Within transition-state theory on HSE06-D3(BJ)//r2SCAN+rVV10, the reaction O-Sn(NMe2)3* + H2O2 → O-Sn(NMe2)2(OOH)* + HNMe2 (co-reactant's ligand exchange; following O-H* + Sn(NMe2)4 → O-Sn(NMe2)3* + HNMe2; the grafted Sn is bonded to one O of the surface) on α-cristobalite SiO$_2$(101) with a single-silanol surface concentration of 4.9 × 10¹⁴ cm⁻² (in-plane supercell area of 1.63 nm²) (remark: r2SCAN+rVV10 missed its lab check on barriers; the products lie above the transition state) is found to have a log10 of the rate of crossing the barrier in s⁻¹ (from the gas at 1 Torr, per free site, 400 °C) of 4.3, a log10 of the rate constant of crossing the barrier in s⁻¹ (from the adsorbed state, 100 °C) of 8.9, a log10 of the rate constant of crossing the barrier in s⁻¹ (from the adsorbed state, 200 °C) of 9.3, a log10 of the rate constant of crossing the barrier in s⁻¹ (from the adsorbed state, 300 °C) of 9.6 and a log10 of the rate constant of crossing the barrier in s⁻¹ (from the adsorbed state, 400 °C) of 9.8.